crystal & symmetry & functional & Debye temperature derived from elastic moduli [K] & measured \\
\hline
B$_{6}$P$_{3}$AsSb$_{2}$ & Pm & SevenNet-0 (machine-learned potential) & 448.7 & - \\
marcasite-type ruthenium diarsenide & - & PBEsol & 478.6 & - \\
Mg3ZnO4 & P4/mmm & rigid-ion Morse (force field) & 753.9 & - \\
ordered KPbP$_{0.5}$Sb$_{0.5}$ & P3m1 & rev-vdW-DF2 & 157.7 & - \\
ordered Ge$_{0.8}$Si$_{0.2}$ & R$\bar{3}$m & r2SCAN & 410.6 & - \\
titanium & P6/mmm & PW91 & 473.2 & Ti (phase not stated): Debye temperature 420 K (mostly from low-temperature calorimetry) \\
Al2PAs & P-4m2 & LDA & 458.3 & - \\
HfTaO4 & Cmmm & MACE-MPA-0 (machine-learned potential) & 376.7 & - \\